Computed values

Task: estimate the PBE0-D3(BJ) on r2SCAN+rVV10 geometries result for the reaction Ga-O + NH3 → Ga-NH2 + H-O of one molecule with one Ga-O bond in non-crystalline Ga2O3 (single reaction site picked for a low TS: breaking bond 1.78 Å, first shell of attacked Ga 4 O, first shell of leaving O 2 Ga, angle at leaving atom 140°) (remark: a learned potential made the glass).
Answer: calculated gamma-point energy gap of the simulation cell before exposure to the molecule 4.38 eV and calculated E_g (supercell, Γ, pre-reaction complex) 4.45 eV

Q: What does PBE0-D3(BJ) on r2SCAN+rVV10 geometries give for the reaction Si-N + HCl → Si-Cl + H-N of one molecule with one Si-N bond in non-crystalline Hf2Si2O5N2 (cleavage of one 1.7 Å bond selected for a low-lying TS, attacked Si coordinated to 3 O and 1 N, departing N to 2 Si and 2 Hf at 88°, 121° and 142° relative to the cleaved bond) (remark: a learned potential made the glass; the highest of 2 saddles; the attacked bond doesn't fully break)?
A: The calculated supercell bandgap at the Γ point in the transition state is 5.01 eV.

Q: What does PBE0-D3(BJ) on r2SCAN+rVV10 geometries give for the reaction Si-N + HBr → Si-Br + H-N of one molecule with one Si-N bond in a-SiOCN containing 11 at.% H (Si40O40N18C10H14 cell) (single typical bond, r = 1.74 Å, nearest neighbors 3 O + 1 N for the attacked Si and 1 H + 2 Si for the leaving N, θ = 107° and 139° to the bond at that N) (remark: the glass is a bond-switching model)?
A: The calculated gamma-point energy gap of the simulation cell before exposure to the molecule is 6.67 eV and the calculated E_g (supercell, Γ, pre-reaction complex) is 6.66 eV.

Task: estimate the PBE0-D3(BJ) on r2SCAN+rVV10 geometries result for the reaction Ge-O + HCl → Ge-Cl + H-O of one molecule with one Ge-O bond in amorphous GeO2 (at one 1.75 Å bond picked for a low transition state, with the attacked Ge bonded to 4 O, and the leaving O to 2 Ge at an angle of 128° to the bond) (remark: a learned potential made the glass).
Answer: calculated gamma-point energy gap of the simulation cell before exposure to the molecule 6.01 eV, calculated E_g (supercell, Γ, pre-reaction complex) 5.38 eV and calculated Γ-point electronic gap of the cell in the reaction's final state 5.89 eV